DFT results

We ran PBEsol on Li replacing Sn in SnTi₂ [#194] (1 in 12) and found that its density of states within about 0.4 eV of the Fermi level is 1.003 states/eV per atom.

We ran r²SCAN on neutral antisite As on the Rh sublattice in SnNiRhLaAs [#129] (30-atom cell) and found that its mean outward shift of the defect site's first shell of neighbours is 0.127 Å and its largest shift of a host atom is 0.350 Å.